DFT results

- alpha-ThSi2-type LaSi₂: r²SCAN DOS within ~0.4 eV of EF 0.433 states/eV per atom
- Y₂ScRu₉ (R3̄m): v2-sregTM calculated band-gap energy 0.0 eV
- C₂H₄Sb₄ (P2₁/c): r²SCAN+D3(BJ) mean atomic volume 18 Å³/atom
- NbMoAuAl5 (Pmm2): optB88-vdW (remark: doubtful: it includes the strain energy of another functional's geometry) formation energy from the elements -0.4 eV per atom
- Ca₄As₂BrI (R3̄m): r²SCAN+rVV10 electron effective mass m* 0.43 m₀
- Sc2Fe2CoAl (C2/m), -2% biaxial strain in the (100) plane: r²SCAN DOS within ~0.2 eV of EF 0.589 states/eV per atom, spin polarization near EF -4.35 %, maximum local spin moment 2.164 μ_B
- Pb₅SnSe₆ (P3̄m1), +3% [0001] uniaxial strain: PET-OMAD-S (machine-learned potential) ΔE vs. the undeformed cell 2.392 meV atom⁻¹, σ (uniaxial, tension positive) 0.938 GPa
- SiH₄ (I4̄3m): vdW-DF3-opt2 mean atomic volume 13 Å³/atom
- Hf₂FeGe (Cmcm): r²SCAN magnetic moment per atom 0.2 μB/atom
- Pt₇Mn₄ (P1̄): PET-OMat-S (machine-learned potential) (remark: not the ground state; without LO-TO splitting) highest phonon wavenumber at q = 0 (without LO–TO splitting) 235 cm⁻¹
- V₂CrIr₉ (P4/mmm): PBEsol mean atomic volume 14 Å³/atom
- Hf₃Si₃N₈ (R3), +4.5% (0001) biaxial strain, out-of-plane dimension fixed: PBEsol calculated band-gap energy 2.5 eV